formula  symmetry  theory  lowest q = 0 optical phonon frequency ν$_{opt}$ (minus sign if imaginary) [cm⁻¹]
Co$_{2}$BiSbO$_{6}$  R$\bar{3}$, No. 148  PET-OMat-S (machine-learned potential)  91.00
Pb$_{3}$Cd$_{2}$Te$_{5}$  R$\bar{3}$m, No. 166  PET-OMat-S (machine-learned potential)  -35.15
CoPdSi  P6$_{3}$/mmc, No. 194  SevenNet-l3i5 (machine-learned potential)  69.64
EuPd$_{2}$Si$_{2}$  P4/nmm, No. 129  MACE-MPA-0 (machine-learned potential)  62.32
Pd$_{2}$NiSi$_{4}$  R$\bar{3}$m, No. 166  SevenNet-l3i5 (machine-learned potential)  50.07
BaMgAl$_{3}$  I$\bar{4}$m2, No. 119  HSE06  110.8
FrMnSb  P4/nmm  PBEsol  38.07
Ti$_{2}$SiAsTe$_{2}$  P$\bar{4}$m2, No. 115  HSE06+D3(BJ)  84.95